Computed values

[hybrid DFT (HSE06)] SrAg3Co4O12 [Im-3]: computed E_gap = 0.00 eV
[hybrid DFT (HSE06)] NaOsBr5 [#15]: computed E_gap = 1.26 eV
[hybrid DFT (HSE06)] C15H10Br2O [#2]: computed E_gap = 4.76 eV
[hybrid DFT (HSE06)] CrVMoO6 [P42nm]: computed E_gap = 1.11 eV
[hybrid DFT (HSE06)] LiCoN [#62]: computed E_gap = 1.11 eV
[DFT (r2SCAN)] Tl2Pd3(P2O7)2 [Imma]: computed E_gap = 1.73 eV
[hybrid DFT (HSE06)] Y2UN3 [#71]: computed E_gap = 0.00 eV
[hybrid DFT (HSE06)] Rb2HgSnSe4 [I-42m]: computed E_gap = 2.44 eV